{"compound": "Mg6Ti2NbPb3", "space_group": "C2/m", "method": "r2SCAN", "D(E) averaged from about 0.4 eV below to about 0.4 eV above E_F [states/eV per atom]": 0.609}
{"compound": "Y8Si5C", "space_group": "I-4", "method": "r2SCAN+D3(BJ)", "D(E) averaged from about 0.4 eV below to about 0.4 eV above E_F [states/eV per atom]": 0.339}
{"compound": "ScRhCuSi2", "space_group": "F222", "method": "LDA", "D(E) averaged from about 0.4 eV below to about 0.4 eV above E_F [states/eV per atom]": 0.580}
{"compound": "4Hb-TaS2", "space_group": "P63/mmc", "method": "rVV10", "D(E) averaged from about 0.4 eV below to about 0.4 eV above E_F [states/eV per atom]": 0.548}